Calculated properties

Formula, Space group, System, Method, Remark, Result
CuSbS, Pnma, -, r2SCAN meta-GGA, -, cell volume per atom 22.5 A^3/atom
Mo2Sr5N7, P-1, -, "r²SCAN, of the electrons alone, at long wavelengths", -, birefringence magnitude 0.123; refraction index 2.306
ZnCd2S3, Cmc2_1, temperature: 300, r2SCAN meta-GGA, -, phonon thermal conductivity along the c axis at 300 K from r2SCAN Boltzmann transport calculations 9.33 W/(m K); relative increase in r²SCAN κ_lat at T = 300 K on removing phonon-isotope scattering 3.53 %
trirutile-type NiSb2O6, -, -, "Meep, on r²SCAN+U with the gap of HSE06", -, WGP extinction ratio at 248 nm 6.9 dB; transmittance of the wire-grid polariser at a wavelength of 248 nm 77 %
ordered Ba0.5Ca0.5Ga2O4, Imm2, -, r2SCAN meta-GGA, -, enthalpy of formation -2.45 eV/atom
KSi3As3, Pbam, -, r2SCAN meta-GGA, -, magnetic moment per atom 0.00 μ_B/atom
MgAg2SiTe4, I-4, -, r2SCAN meta-GGA, -, enthalpy of formation -0.34 eV/atom
rock-salt BaTe, -, -, HSE06 hybrid DFT, -, calculated bandgap energy 2.34 eV
orthorhombic ScLaO3, Pnma, "gap: HSE06, wavelength: 589, thickness: 500", r²SCAN with independent particles and HSE06's gap, -, variation of the optical absorption onset with polarisation 0.21 eV; linear absorption coefficient at a wavelength of 589 nm 0.00 per μm; photovoltaic efficiency limit for an absorber thickness of 500 nm 0.0 %; IPA optical dielectric constant 4.17; constringence 42.2
Sn3Ag8, C2/m, -, r2SCAN meta-GGA, -, K0 85 GPa
HfGeO4, I4_1/a, "gap: HSE06, wavelength: 589, thickness: 500", r²SCAN+rVV10 with independent particles and HSE06's gap, -, variation of the optical absorption onset with polarisation 0.07 eV; linear absorption coefficient at a wavelength of 589 nm 0.00 per μm; photovoltaic efficiency limit for an absorber thickness of 500 nm 0.0 %; IPA optical dielectric constant 4.00; constringence 54.7
Ni3CuO6, Cmmm, -, r²SCANh, -, calculated bandgap energy 0.00 eV
La4TlTe3, I4/mmm, -, r²SCAN+rVV10, -, cell volume per atom 34.1 A^3/atom
BiSnIn, Pnma, -, r²SCAN+rVV10, -, magnetic moment per atom 0.00 μ_B/atom
Ba2P2Se6, P2_1/c, -, HSE06 hybrid DFT, -, maximum directional lattice thermal conductivity κ_lat at T = 300 K (BTE with HSE06 force constants) 0.96 W/(m K)
YO, Fm-3m, -, r2SCAN meta-GGA, -, magnetic moment per atom 0.00 μ_B/atom
ordered Mg0.5Cd0.5Te0.5Se0.5, R3m, -, Boltzmann equation in r²SCAN+rVV10, -, "coherence fraction κC/(κP + κC) at 300 K from r2SCAN BTE calculations 0.87 %; κph anisotropy ratio (max/min, 300 K, r2SCAN-BTE) 1.27; minimum principal component of κph(300 K) from the BTE at the r²SCAN level 5.53 W/(m K); r2SCAN BTE mode-averaged phonon linewidth normalized by frequency at 300 K 1.48 %; isotropic average of the lattice thermal conductivity tensor at 300 K (Boltzmann transport, r2SCAN meta-GGA) 6.55 W/(m K)"
Ti4Cu2O, Fd-3m, -, r2SCAN meta-GGA, the magnetic order is undecided, largest atom-resolved magnetic moment 0.38 μ_B; μ_0M_s 0.28 T; absolute DOS spin polarization at EF 23 %; energy of the lowest non-ferromagnetic order relative to the ferromagnetic state 4 meV per magnetic atom
YNi4In6, P-6m2, spin-orbit: if heavy, anisotropic Eliashberg theory in r²SCAN, -, "superconducting transition temperature from anisotropic Eliashberg theory in r2SCAN, including any correction for spin-orbit coupling 0.3 K"
Ga2Mg2Se4S, P-3m1, -, vdW-DF3-opt2, -, enthalpy of formation -0.92 eV/atom
Gd3FeO6, Cmc21, -, HSE06 hybrid DFT, -, calculated bandgap energy 4.34 eV
Mo3Fe2AgO12, P-1, -, r²SCAN+U, -, enthalpy of formation -1.73 eV/atom
MnLiCl3, C2/m, -, r2SCAN meta-GGA, -, K0 26 GPa
AlTiGe, Cmcm, -, r2SCAN meta-GGA, -, cell volume per atom 15.7 A^3/atom